Simulation summary

r²SCAN run on GdAgGe(11-21) (#189) finished: surface energy = 1.2 J/m2
r²SCAN run on ScCuSn (P63mc), (10-13) surface finished: surface energy = 1.4 J/m2
r2SCAN+rVV10 run on Sb(N3)3(1-11) (#2) finished: surface energy = 0.2 J/m2
r²SCAN run on Fe5Ni4 (I4/mmm), (301) surface finished: surface energy = 2.2 J/m2
r²SCAN run on Li3LaPt2(10-10) (#191) finished: surface energy = 0.9 J/m2
r2SCAN+rVV10 run on Ta5W(100) (#12) finished: surface energy = 3.0 J/m2
r²SCAN run on InGa2AlO6(001) (#33) (remark: may be polar) finished: surface energy = 1.6 J/m2
r²SCAN run on Sr4ZrO6(10-11) (#167) finished: surface energy = 1.0 J/m2
r²SCAN run on AgInAl4Se8(021) (#5) finished: surface energy = 0.5 J/m2
r²SCAN run on Ta5Ni(100) (#12), NSP calculation finished: surface energy = 2.8 J/m2
r2SCAN+rVV10 run on Ti4GeN3 (P63/mmc), (10-12) surface finished: surface energy = 2.2 J/m2
r²SCAN run on NiIn2O4 (Imma), (103) surface finished: surface energy = 1.4 J/m2
r2SCAN+rVV10 run on cubic SrTiO3 (Pm-3m), (100) surface finished: surface energy = 1.6 J/m2
r²SCAN run on HgNO3 (P21), (012) surface finished: surface energy = 0.2 J/m2
r²SCAN run on La16Si11Sb(100) (#81) (remark: perhaps lowered by a distortion) finished: surface energy = 1.0 J/m2
r²SCAN run on V5Si4(121) (#62) finished: surface energy = 2.1 J/m2
r²SCAN run on RhSnS(100) (#14) finished: surface energy = 1.0 J/m2
RPBE run on CoIn3 (P42/mnm), (212) surface, no spin finished: surface energy = 0.6 J/m2
r2SCAN+rVV10 run on PtGa3(NO2)4(NO3)16(11-2) (#5) (remark: perhaps lowered by a distortion) finished: surface energy = 0.2 J/m2
r²SCAN run on Li5Cu2Ni3O10 (P-1), (010) surface finished: surface energy = 1.4 J/m2
r²SCAN run on ZnMnO3(01-12) (#161) (remark: may be polar) finished: surface energy = 1.4 J/m2
r²SCAN run on 4H-BaRhO3(20-21) finished: surface energy = 1.0 J/m2
r²SCAN run on LiPdPt6(110) (#225) finished: surface energy = 1.9 J/m2
r²SCAN run on Cr3AlC2(20-21) (#194) finished: surface energy = 1.8 J/m2